| Crystal | Symmetry | System | Functional | Remark | Substitution energy E_sub [eV] |
|---|---|---|---|---|---|
| Cs₂Li₄AsSb | Pmm2 | Pb-on-Li substitution (next to 1 As, 3 Li and 2 Sb), site fraction 1/16 | rev-vdW-DF2 | doubtful: it includes the strain energy of another functional's geometry | 1.49 |